First-principles data

Ta3W4Nb in Pmm2 / DFT (PBEsol) / resistivity ρ at 300 K: 67.6 μΩ-cm